| formula | symmetry | method | average volume per atom [Å^3/atom] |
|---|---|---|---|
| ScAl | P2_1/m, no. 11 | SG4 | 19.8 |